compound, symmetry, case, method, remark, computed energy gap [eV]
Pt6Al5In3Si, "R3, no. 146", -, WC, -, 0.00
(100) Y2Sc2AlN5 surface, "C2/m, no. 12", 4.7 Å thin film, HSE12s, -, 0.00
V5Ir, "Cmmm, no. 65", -, HSE, -, 0.00
Sc2Te3, "Immm, no. 71", -, HISS, -, 0.98
K2HOCl, P21/m, "(100) surface, 12.1 Å film", HSE, -, 4.84
CaGa2SiN4, I-42m, "(100) surface, 9.8 Å film", HSE, -, 1.53
Hf2Co3Ge, -, "(10-10) film, about 9 Å thick (on the ordered crystal's own axes), with Ni for the outermost Co", r²SCAN, -, 0.00
TeSe2, "C2, no. 5", "isolated sheet, N = 2 layers", evGW0@r2SCAN, -, 2.77
Ta2VO6, "C2/m, no. 12", -, HSE, -, 2.48
(11-20) ordered Cd0.25Zn0.75Se0.5Te0.5 surface, "P3m1, no. 156", 6.3 Å thin film, HSE, -, 2.77
PtCd2Ag2, "Cm, no. 8", -, SOGGA, -, 0.00
In3NSb2, I-4m2, "(100) surface, 6.3 Å film", HISS+SOC, "doubtful: the k-points may have missed a band edge, or a crossing of bands", 0.24
LaRu2B2, Fddd, "(010) surface, 9.1 Å film", r2SCAN+SOC, -, 0.00
BaSrLa2CoTe2O12, "R3, no. 146", -, HSE, -, 4.06
HfSn2Se6, "P-31m, no. 162", -, r2SCAN+D3(BJ), -, 0.36
Ca3Zn2As4, "C2/m, no. 12", -, HSE, -, 0.00